Computed values

pristine (010) facet of Pnma NiSi (smallest lattice constant b), surface Ni atom (bonded to 4 Si, and to Xe of the adsorbate; 0.1 Å above the adsorbate-free surface's top heavy atom) beside reacted XeF2 (split into Xe (on Ni) and 2 × F (on Si)), at a coverage of 0.89/nm² by r²SCAN on r²SCAN+rVV10 geometries (remark: the thin slab distorts; the surface is metastable, as it has a lower form; other products may be lower) → initial-state Bader charge of Ni (no core hole) -0.46 e, final-state Bader charge of Ni, including the core-hole charge -0.06 e
H2S adsorbed on bare cubic TaN(100), distorted, coverage 0.65 per nm², intact by r²SCAN+rVV10 (remark: the thin slab distorts; the surface is metastable, as it has a lower form; at best metastable, as a reacted form is lower in r2SCAN+rVV10) → surface deformation energy 0.10 eV, deformation energy of the adsorbate 0.00 eV, adsorbate-slab interaction energy, excluding deformation energies -0.95 eV, nonlocal dispersion contribution to the adsorption energy -0.23 eV, change in vibrational zero-point energy (ZPE) due to adsorption 0.07 eV, largest harmonic wavenumber of the adsorbed species 2574 cm^-1
AlRu in Pm-3m, freestanding 0.63 nm thick membrane with (110) surface orientation, made, slab of 3 atomic layers, ordered N adlayer (7.9 atoms/nm²) on the top surface, 300 K, transport along [1-10] by PBEsol on rescaled r²SCAN geometries (remark: not checked against measurements) → ballistic electrical conductance per unit transverse length 3.47 G₀/nm, specific ballistic conductance Gb/A 0.426 ×10¹⁵ S/m², ballistic conductance per unit area relative to bulk 0.311, conductivity normalised by its bulk value at the same constant τ 0.137, ballistic conductance relative to the clean film along the same crystal direction 0.467
an interstitial O2 molecule in amorphous InGaZnO4 of low density (5.53 g/cm³), at a site beside a void where it rests at charge 0 as a triplet O2 molecule, with O bonded to no metal, and O bonded to no metal, Fermi level at the conduction band minimum, against O2 gas by HSE06 (remark: a learned potential made the glass; not checked against measurements, and a related check on crystals missed; without dispersion; one site in one model) → ΔEf (charge 0) 0.10 eV, ΔEf (charge -1) 0.22 eV, ΔEf (charge -2) -0.10 eV
monoclinic HfO2 in P21/c, Ti on Hf's site next to a vacancy of O, charge -2, spin 1, on the O site with 4 Hf at a mean 2.20 Å, about C1 symmetry, nucleus: O with 2 Hf at 1.98 to 2.06 Å and 1 Ti at 2.13 Å, 2.13 Å from the atom with the most spin by r²SCAN on HSE06 geometries (remark: in a test radical the isotropic part was over 25% off the all-electron value) → ¹⁷O isotropic hyperfine coupling constant 1.02 MHz, anisotropic ¹⁷O hyperfine coupling constant b (A∥ = a + 2b) -0.55 MHz
oxidation of the In–As bond in the InAs cluster model In(OH)2(H2O)-AsH2 by Cl2 in aqueous solution, 3 extra explicit H2O, [etchant] = 1 M, multistep oxidation pathway by ωB97M-V/C-PCM//B3LYP-D4 (remark: this method missed its lab check; the change with temperature is unreliable; the metal has fewer neighbors than in many solids, so may react far more easily than its film; the metal may hold too few waters; ωB97M-V's barriers on metals are below measured ones) → log10 of the reaction rate per bond in 1/s from the Eyring equation at 80 °C with 1 M etchant 7.1
2H-MoS2, Ti(Mo), 2H polytype, at the measured lattice, charge -2, atom: S with 1 Ti at 2.40 Å and 2 Mo at 2.41 Å, 2.4 Å from the defect by r²SCAN ΔSCF (remark: such values missed their lab check, which had only other elements) → S 2p XPS chemical shift relative to the defect-free host -1.32 eV, initial-state S 2p binding-energy shift with respect to the pristine crystal -1.35 eV, final-state contribution to the S 2p core-level shift relative to the perfect crystal 0.03 eV
reaction AlCl2* + NiCl2* → AlCl3* + NiCl* on the Al/Ni-terminated NiAl(110) surface by optB88-vdW//rev-vdW-DF2 (remark: this method puts whole depositions too far uphill) → reaction energy with each species adsorbed separately -0.18 eV